Calculated properties

Mg2AsCl in P3m1 / PBE+D3(BJ) / average electron effective mass 0.20 m_e